| Formula | Symmetry | Case | Method | Result |
|---|---|---|---|---|
| KNa₂VO₄ | I4̄2m | at 2.5 GPa | HSE | volume 14.4 Å³/atom |
| Ta3NbCN3 | Pm | - | GGA-PBEsol | volume 10.8 Å³/atom |
| NaAcPH | P4/nmm | - | r²SCAN | formation enthalpy -0.95 eV atom⁻¹ |
| Pt₂Cu₃ | R3̄m | +2.4% biaxial strain in the (0001) plane | r²SCAN | lowest zone-center optical phonon frequency (negative if imaginary) 48.94 cm^-1 |
| NbV₅N₃ | Cm | - | PBEsol+DMFT | largest lasting magnetic moment of any d shell in the paramagnetic regime 0.176 μB; max. d-shell μ_inst 1.825 μB; QP mass enhancement 1.293 |
| BaSrSeTe | R3m | - | WC | volume 35.6 Å³/atom |
| IF₅ | Cmc2₁ | - | GW (G0W0@r2SCAN) | theoretical E_g 8.60 eV |
| Zn4SSe2Te | R3m | - | GGA-PBEsol | DOS near E_F (about ±0.2 eV) 0.194 states/eV per atom |